DFT results

compound & space group & case & theory & remark & result & expt. \\
\hline
Ti4Ag7Au & I4mm & - & EAM (force field) & - & bulk modulus B$_{0}$ 100 GPa & - \\
orthorhombic Sr$_{5}$Ga$_{2}$Bi & #69 & zinc atom occupying a gallium lattice site, 1/8 substitution & DFT (r2SCAN) & doubtful: the average over energy may be far from the value at the Fermi level itself, and can even change the other way & average DOS within approximately ±0.4 eV of the Fermi level 0.796 states/eV per atom & - \\
monoclinic CaZnP & #12 & - & hybrid DFT (HSE06) & - & calculated minimum direct energy gap 1.260 eV & - \\
RbInPo & Cmcm & (001) surface, 5.5 Å film & TM & - & valence band maximum below the vacuum level 3.41 eV & - \\
Ba2Mg4InGa3 & P-4m2 & Cd substituting for Mg (site 2 of 3), 1 in 16 & DFT (LDA) & doubtful: it includes the strain energy of another functional's geometry & energy of substitution -0.12 eV & - \\
Y2Pd4CuGa3 & P-4m2 & neutral Ga-on-Cu antisite, 40-atom cell, from the pure elements & DFT (r2SCAN) & - & defect formation enthalpy ΔH$_{f}$ -0.74 eV & - \\
hexagonal Ag$_{2}$CO$_{3}$ & #174 & - & DD-r2SCANH & - & calculated max. energy gap near E$_{F}$ 2.874 eV; calculated HOMO-LUMO gap 2.874 eV & Ag2CO3 (monoclinic, P21/m): band gap = 2.5 eV \\
L12 NbRu$_{3}$ & #221 & lead atom occupying a niobium lattice site, 1/8 substitution & DFT (r2SCAN) & - & average DOS within approximately ±0.4 eV of the Fermi level 1.091 states/eV per atom & - \\
monoclinic Ti$_{3}$AlC & #12 & gold atom occupying a titanium lattice site, 1/21 substitution & DFT (r2SCAN) & - & average DOS within approximately ±0.4 eV of the Fermi level 0.654 states/eV per atom & - \\
hexagonal Hf$_{6}$PtIn$_{2}$ & #189 & neutral antisite indium on the hafnium sublattice (14-fold site), 27-atom cell, chemical potentials of the pure elements & r2SCAN+D3(BJ) & - & defect formation enthalpy ΔH$_{f}$ 0.19 eV & - \\
Mg3Cd3Se4Te2 & P3m1 & neutral Cd-on-Te antisite (next to 4 Cd), 48-atom cell, from the pure elements & hybrid DFT (HSE06) & doubtful: it includes the strain energy of another functional's geometry & defect formation enthalpy ΔH$_{f}$ 3.38 eV & - \\
orthorhombic Nb$_{5}$W & #65 & neutral niobium vacancy (next to 8 Nb), 24-atom cell, W-rich growth conditions & PET-OMat-S (machine-learned potential) & - & defect formation enthalpy ΔH$_{f}$ 2.73 eV & - \\
monoclinic Ni$_{3}$Cu$_{2}$Ga & #12 & - & DFT-PBEsol & - & volume per atom 11.1 A^3/atom & - \\
monoclinic ScInS$_{3}$ & #11 & two-dimensional crystal, layer number N = 1 & HSEsol & - & electron effective mass m* 0.63 m_e & - \\
6H-SiC & #186 & magnesium atom occupying a silicon lattice site (site 3 of 3), 1/24 substitution & DFT (r2SCAN) & - & a-axis length 3.091 Å; c 15.21 Å; doped-site bond distance d$_{avg}$, averaged over the 4 nearest neighbours 2.102 Å; relative change in volume per atom 1.444 % & - \\
orthorhombic In$_{3}$Ga$_{3}$P$_{4}$As$_{2}$ & #25 & neutral arsenic vacancy (next to 2 Ga and 2 In), 24-atom cell, chemical potentials of the pure elements & N12 & doubtful: it includes the strain energy of another functional's geometry & defect formation enthalpy ΔH$_{f}$ 2.52 eV & - \\